Computed values

According to r2SCAN+rVV10, the neutral point defect V<sub>Ag</sub> in Ag<sub>3</sub>SiSe<sub>4</sub> (space group I-42m, No. 121) has a total magnetic moment difference (cell with one vacancy minus perfect cell) of 0.00 μB.
At the the study of a defect (r2SCAN, against HSE06's band edges) level, Sb on Se's site in AgCuHgSiSe4 (space group I-4) shows a formation energy of the defect with the Fermi level at mid-gap, under growth conditions that favour it of 0.91 eV.
At the r2SCAN+rVV10 level, bismuthinite (Bi<sub>2</sub>S<sub>3</sub>) (space group Pnma, No. 62) shows a magnetic moment per atom of 0.00 μB/atom.
According to r2SCAN, Hf48C12O12S (space group P1) (no spin) has a V/N of 15.7 Å³ per atom.
According to r2SCAN, against HSE06's band edges, the point defect Be<sub>Ga</sub> in monoclinic Ga<sub>2</sub>Se<sub>3</sub> has an acceptor transition level relative to the valence band maximum of 0.56 eV, a depth ΔE of the deepest defect level from the closer of E<sub>c</sub> and E<sub>v</sub> of 0.56 eV, a defect luminescence band maximum of 1.29 eV and a defect capture barrier E<sub>b</sub> (classical) of 1.62 eV.
At the r2SCAN level, a dilute Zn solute in 2H Cu<sub>3</sub>Al martensite shows an enthalpy of dissolution per Zn atom of -0.17 eV, an enthalpy of solution of Zn at saturation of 0.01 eV, a ΔV<sub>rel</sub>(Zn) of -0.6 Å3 and a binding energy E<sub>b</sub> of the Zn–vacancy pair of 0.04 eV.
According to r2SCAN, Cu2ZnGeTe4 (space group I-42m) has a bulk modulus B<sub>0</sub> of 54 GPa.
According to r2SCAN, Nb<sub>3</sub>SeS<sub>3</sub> (space group P2<sub>1</sub>/m, No. 11) has a volumetric mass density of 5.40 g/cc, a signed distance to the hull of all other phases (positive above) of -3 meV/atom, a cohesive energy (E<sub>coh</sub>) of 5.62 eV/atom and a DOS(E<sub>F</sub>) of 0.43 per eV per atom.